First-principles data

formula  space group  case  theory  remark  result
In3Ga4P3As4  R3m, No. 160  Cd substituting for In (CdIn) (next to 4 As), 1 of 9 replaced  LDA  -  calculated HOMO-LUMO gap 0.000 eV
Ti5Cu3  P4/mmm, No. 123  neutral missing Ti atom (VTi) (site 3 of 3), 32-atom simulation cell  HSE06  -  density of states within about 0.4 eV of the Fermi energy 0.786 states/eV per atom
Mg4Rh5Ge  P4/mmm  -  vdW-DF3-opt2  doubtful: it includes the strain energy of another functional's geometry  ΔEf -0.50 eV per atom
WMoSTe3  P21/m  -  rev-vdW-DF2  -  ΔEf -0.34 eV per atom
Ba2Pt3ZnSi4  C222, No. 21  Sr substituting for Ba (SrBa), 1 of 6 replaced  BEEF-vdW  doubtful: it includes the strain energy of another functional's geometry  ΔE_sub -0.27 eV
PdAu4Al  Amm2, No. 38  Cd substituting for Pd (CdPd), 1 of 6 replaced  r2SCAN-L  -  density of states within about 0.4 eV of the Fermi energy 0.339 states/eV per atom
As3Se2  R-3m, No. 166  Pb substituting for As (PbAs) (3-fold site), 1 of 21 replaced  AM05  doubtful: it includes the strain energy of another functional's geometry  ΔE_sub -0.33 eV
LaYCu2O4  P-3m1  S substituting for O (site 2 of 2), 1 in 16  HSE06  -  calculated largest gap near EF 3.744 eV; calculated HOMO-LUMO gap 3.744 eV
NbMoS3Se  Cm  -  rVV10  -  total magnetic moment per atom 0.04 μB/atom
Sc4Ge2Sb  I-42d, No. 122  Si substituting for Ge (SiGe), 1 of 8 replaced  optB88-vdW  -  density of states within about 0.4 eV of the Fermi energy 0.770 states/eV per atom
GdP5  P2_1/m, No. 11  Ca substituting for Gd (CaGd), 1 of 6 replaced  PBEsol  doubtful  net magnetic moment of the simulation cell (spin only) 34.68 μ_B; largest on-site spin moment 6.955 μ_B
Al3Ga3S6TeSe2  Cm, No. 8  -  r2SCAN  doubtful  me* 0.28 m0
LaScTiIr2 (100)  I-4m2, No. 119  6.4 Å slab  HSE06  -  calculated band gap 0.00 eV
Pd4Ag (001)  Immm, No. 71  20.8 Å slab  r2SCAN  -  density of states within about 0.2 eV of the Fermi energy 1.612 states/eV per atom
Sn5SiC2  Pm  -  vdW-DF2  doubtful: it includes the strain energy of another functional's geometry  ΔEf 0.67 eV per atom
Ti2W5C3N4  P3m1, No. 156  -  r2SCAN  -  density of states within about 0.4 eV of the Fermi energy 0.356 states/eV per atom